First-principles data

ordered Si$_{0.5}$Ge$_{0.125}$Sn$_{0.375}$ (P2, No. 3), +1.2% uniaxial strain parallel to [001]; GGA-PBEsol; lowest optical phonon at the zone centre (negative if imaginary): 48.56 cm⁻¹
Lu$_2$PbI$_2$ (R$\bar{3}$m, No. 166); HSE06+D3(BJ); calculated smallest direct gap: 1.055 eV
Hg3SSeTe (Imm2); GGA-PBEsol; lowest optical phonon at the zone centre (negative if imaginary): 16.35 cm⁻¹
In$_3$Al$_3$Sb$_2$As$_4$ (P3m1, No. 156), under 4 GPa pressure; revM11; calculated band gap: 5.33 eV
Fe2GaB2 (P2/m); r²SCAN; density: 7.378 g/cm³; mean distance to the nearest neighbour: 2.000 Å
CdPbP2 (I-42d), on the lattice of CdGeP2; r²SCAN; mean distance to the nearest neighbour: 2.431 Å; mean distance from the Pb site to its 4 nearest neighbours: 2.476 Å
tribarium silicate (P$\bar{4}$3m, No. 215); GGA-PBEsol (remark: doubtful); hole mass (harmonic mean over directions): 0.972 m_e
Li4CdN2 (R-3m); AFQMC; cohesive energy: 2.815 eV/atom
TiPtCu4 (F-43m), +4.5% shear strain between [110] and [001]; r²SCAN; mean distance to the nearest neighbour: 2.478 Å; shortest distance from Pt to its first shell of neighbours: 2.746 Å; longest distance from Pt to its first shell of neighbours: 3.013 Å
Y$_2$PtZn (Amm2, No. 38); GGA-PBEsol (remark: without LO-TO splitting); highest zone-center phonon: 192 cm⁻¹
BaCa$_4$Cd (P4/mmm, No. 123), biaxial ε$_∥$ = +3%, (001) plane; HSE; calculated band gap: 0.00 eV
BaGa$_2$Sb (P4mm, No. 99); r²SCAN; density: 5.525 g/cm³; mean distance to the nearest neighbour: 3.037 Å; lattice constant a: 4.339 Å; lattice constant c: 6.361 Å; mean distance from the Ga site to its 6 nearest neighbours: 3.006 Å